First-principles data

## Li2BiNbO6 (space group R3)
MACE-MPA-0 (machine-learned potential) results
bulk modulus: 100 GPa

## wurtzite aluminum arsenide
CHGNet 0.3.0 (machine-learned potential) results
bulk modulus: 59 GPa
observed: AlAs (zincblende, F-43m): bulk modulus 77 GPa

## TiMoCo2 (space group Cmmm)
PET-OMat-S (machine-learned potential) results
bulk modulus: 203 GPa

## SiGe (space group P3m1)
GFN1-xTB (tight binding) results
bulk modulus: 77 GPa

## SrBi3 (space group Pm-3m)
PBEsol results
bulk modulus: 49 GPa

## PtCo3Ge4 (space group Pm)
PET-OMat-S (machine-learned potential) results
bulk modulus: 150 GPa

## Pb2TiSnO6 (space group P4/mmm)
LDA results
bulk modulus: 190 GPa

## cadmium iodide (space group R-3m)
rev-vdW-DF2 results
bulk modulus: 17 GPa
observed: CdI2 (CdI2 type, P-3m1): bulk modulus 18.04 GPa (298 K, isothermal, Hill average from single-crystal constants, Brillouin scattering)

## HgBa2Ca2Pd3O8 (space group P4/mmm)
PET-OMat-S (machine-learned potential) results
bulk modulus: 85 GPa

## bismuth antimonide (space group R3m)
PET-OMAD-S (machine-learned potential) results
bulk modulus: 40 GPa

## Sr2AuCrO4 (space group P4/mmm)
PET-OMat-S (machine-learned potential) results
remark: not the ground state
bulk modulus: 98 GPa

## ThGa (space group Cmcm)
r2SCAN results
bulk modulus: 81 GPa

## CuAl3 (space group Pm-3m)
MACE-MPA-0 (machine-learned potential) results
bulk modulus: 91 GPa

## MgTaO3 (space group Pm-3m)
PBEsol results
bulk modulus: 208 GPa

## TiRu (space group Pm-3m), in the HfRu lattice
r2SCAN results
bulk modulus: 113 GPa

## AlPb2VO6 (space group Amm2)
PET-MAD-S 1.6 (machine-learned potential) results
bulk modulus: 110 GPa